DFT results

GaBAl6P8 (space group P1) by PBE0 (remark: doubtful: it includes the strain energy of another functional's geometry) → alloy formation enthalpy from the Cc parent compounds GaAl3P4 and BAl3P4 5.739 meV per atom